Computed values

Q: What does G₀W₀@r2SCAN (with r2SCAN's spin-orbit coupling added) give for tetragonal Sr3Ta2O8 [I41/a, no. 88]?
A: The calculated spin-orbit-corrected G0W0 minimum direct gap is 6.41 eV and the calculated minimum direct gap minus fundamental gap from G0W0 with spin-orbit coupling is 0.00 eV.

Q: What does G₀W₀@r2SCAN (with r2SCAN's spin-orbit coupling added) give for rhombohedral Ca4PdO6 [R-3c, no. 167]?
A: The calculated spin-orbit-corrected G0W0 minimum direct gap is 3.97 eV and the calculated minimum direct gap minus fundamental gap from G0W0 with spin-orbit coupling is 0.00 eV.

Task: estimate the G₀W₀@r2SCAN (with r2SCAN's spin-orbit coupling added) result for rhombohedral TlLaSe2 [R-3m, no. 166].
Answer: calculated spin-orbit-corrected G0W0 minimum direct gap 2.75 eV and calculated minimum direct gap minus fundamental gap from G0W0 with spin-orbit coupling 0.36 eV

Q: What does G₀W₀@r2SCAN (with r2SCAN's spin-orbit coupling added) give for Ca2Hf7O16 [R-3]?
A: The calculated spin-orbit-corrected G0W0 minimum direct gap is 6.56 eV and the calculated minimum direct gap minus fundamental gap from G0W0 with spin-orbit coupling is 0.04 eV.

Q: What does G₀W₀@r2SCAN (with r2SCAN's spin-orbit coupling added) give for orthorhombic RbPbAsO4 [Pnma, no. 62]?
A: The calculated spin-orbit-corrected G0W0 minimum direct gap is 5.66 eV and the calculated minimum direct gap minus fundamental gap from G0W0 with spin-orbit coupling is 0.00 eV.

Q: What does G₀W₀@r2SCAN (with r2SCAN's spin-orbit coupling added) give for tetragonal ordered Mg0.5Cd0.5Te [P-4m2, no. 115]?
A: The calculated spin-orbit-corrected G0W0 minimum direct gap is 2.59 eV and the calculated minimum direct gap minus fundamental gap from G0W0 with spin-orbit coupling is 0.00 eV.

Q: What does G₀W₀@r2SCAN (with r2SCAN's spin-orbit coupling added) give for tetragonal CdAs2 (cadmium diarsenide) [I4122, no. 98]?
A: The calculated spin-orbit-corrected G0W0 minimum direct gap is 1.54 eV and the calculated minimum direct gap minus fundamental gap from G0W0 with spin-orbit coupling is 0.60 eV.

Q: What does G₀W₀@r2SCAN (with r2SCAN's spin-orbit coupling added) give for Li2SnGeS4 [I-42m]?
A: The calculated spin-orbit-corrected G0W0 minimum direct gap is 2.61 eV and the calculated minimum direct gap minus fundamental gap from G0W0 with spin-orbit coupling is 0.07 eV.

Task: estimate the G₀W₀@r2SCAN (with r2SCAN's spin-orbit coupling added) result for orthorhombic Mg2ZnS3 [Cmc21, no. 36].
Answer: calculated spin-orbit-corrected G0W0 minimum direct gap 4.92 eV and calculated minimum direct gap minus fundamental gap from G0W0 with spin-orbit coupling 0.00 eV

Task: estimate the G₀W₀@r2SCAN (with r2SCAN's spin-orbit coupling added) result for orthorhombic Li2HfO3 (lithium metahafnate) [Cmmm, no. 65].
Answer: calculated spin-orbit-corrected G0W0 minimum direct gap 7.10 eV and calculated minimum direct gap minus fundamental gap from G0W0 with spin-orbit coupling 0.46 eV

Q: What does G₀W₀@r2SCAN (with r2SCAN's spin-orbit coupling added) give for luzonite-type In0.75Ga0.25As [P-43m, no. 215]?
A: The calculated spin-orbit-corrected G0W0 minimum direct gap is 0.40 eV and the calculated minimum direct gap minus fundamental gap from G0W0 with spin-orbit coupling is 0.00 eV.

Q: What does G₀W₀@r2SCAN give for rock-salt ScN [Fm-3m]?
A: The calculated spin-orbit-corrected G0W0 minimum direct gap is 2.11 eV and the calculated minimum direct gap minus fundamental gap from G0W0 with spin-orbit coupling is 1.02 eV.

Q: What does G₀W₀@r2SCAN (with r2SCAN's spin-orbit coupling added) give for monoclinic Sc2Sn2O7 [P21/c, no. 14]?
A: The calculated spin-orbit-corrected G0W0 minimum direct gap is 4.80 eV and the calculated minimum direct gap minus fundamental gap from G0W0 with spin-orbit coupling is 0.00 eV.

Q: What does G₀W₀@r2SCAN (with r2SCAN's spin-orbit coupling added) give for La2OSeF2 [R-3m]?
A: The calculated spin-orbit-corrected G0W0 minimum direct gap is 5.42 eV and the calculated minimum direct gap minus fundamental gap from G0W0 with spin-orbit coupling is 1.04 eV.

Q: What does G₀W₀@r2SCAN (with r2SCAN's spin-orbit coupling added) give for tetragonal Cd5OS4 [I-4m2, no. 119]?
A: The calculated spin-orbit-corrected G0W0 minimum direct gap is 1.89 eV and the calculated minimum direct gap minus fundamental gap from G0W0 with spin-orbit coupling is 0.00 eV.

Q: What does G₀W₀@r2SCAN (with r2SCAN's spin-orbit coupling added) give for Ag2ZnSnTe4 [I-4]?
A: The calculated spin-orbit-corrected G0W0 minimum direct gap is 0.72 eV and the calculated minimum direct gap minus fundamental gap from G0W0 with spin-orbit coupling is 0.00 eV.